Calculated properties

Within LAK on r²SCAN geometries, a Ga atom (bonded to 4 O at 1.81 to 1.99 Å) in amorphous phase of In-Ga-Zn-O with 1:4:1 cation stoichiometry (sample 4, generated by quenching, no defect introduced) (remark: such values missed their lab check; a learned potential made the glass) is found to have a C_Q (e²qQ/h) of ⁷¹Ga of 30.5 MHz.
A Ga atom (bonded to 4 O; 3.84 Å from the defect) at an O vacancy (charge +2; the missing O was bonded to 2 Ga and 1 Zn; nearest metals Ga at 2.0 Å, Ga at 2.1 Å, Zn at 2.5 Å, Ga at 3.6 Å and Zn at 3.7 Å) in amorphous Ga-Zn-O with Ga:Zn = 5:1 was studied in HSE06 on r²SCAN geometries (remark: such values missed their lab check; a learned potential made the glass), where its C_Q (e²qQ/h) of ⁷¹Ga equals -21.6 MHz.
A Ga atom (bonded to 5 O; to 4 O without the defect; 3.98 Å from the defect) at interstitial H (charge -1; as H on metal; nearest metals Ga at 1.6 Å, Ga at 1.8 Å, Ga at 2.8 Å, Ga at 2.8 Å and Ga at 3.0 Å) in amorphous Ga2O3 was studied in LAK on r²SCAN geometries (remark: such values missed their lab check; a learned potential made the glass; usually not the lowest form at this charge; includes a lasting rearrangement of the glass), where its C_Q (e²qQ/h) of ⁷¹Ga equals -15.9 MHz.
Within LAK on r²SCAN geometries, a Ga atom (with a share of the trapped electrons; neighbours O at 1.89, 1.90 and 1.93 Å; nearest metal Ga at 2.56 Å; 1.77 Å from the defect) at an O vacancy (charge 0; the missing O was bonded to 3 Ga; nearest metals Ga at 1.5 Å, Ga at 1.8 Å, Ga at 2.4 Å, Ga at 2.9 Å and In at 3.6 Å) in amorphous In-Ga oxide (In:Ga = 1:5) (remark: such values missed their lab check; a learned potential made the glass) is found to have a C_Q (e²qQ/h) of ⁷¹Ga of -24.3 MHz and a quadrupole asymmetry parameter η of 0.55.